Computed values

Crystal; Symmetry; System; Functional; Result
Li2NiAlO4; P2/c; double counting: following, kelvin: 600; PBEsol+DMFT at 600 K, paramagnetic; "DMFT band gap in the paramagnetic phase 0.3 eV; max. long-lived local moment mz (DMFT, PM phase) 1.0 μB; largest unscreened (instantaneous) local moment along one axis within DMFT 1.34 μB"
CsSO3F; Ima2; -; DFT-HSE06; "computed direct band gap 7.21 eV; theoretical density 3.27 g/cc; ΔE vs. competing phases -113 meV/atom"